Calculated properties

Q: What does DFT-r2SCAN give for TiIrBe4 (F-43m, No. 216)?
A: The D_calc is 7.72 g/cm3, the energy above the convex hull of competing phases is -107 meV/atom, the cohesive energy E_c is 5.13 eV/atom and the density of states at the Fermi level is 0.40 per eV per atom.

Q: What does DFT-r2SCAN give for the (001) facet of Bi8Al7Cr(BO3)16 (P1, No. 1)?
A: The surface energy σ is 0.9 J/m².